crystal & symmetry & functional & remark & energy relative to the composition-weighted average of HfO$_{2}$ and ZrO$_{2}$ in their P42/nmc forms [meV per atom] \\
\hline
HfO$_{8}$Zr$_{3}$ & I-42m & r²SCAN & doubtful: it includes the strain energy of another functional's geometry & 0.805 \\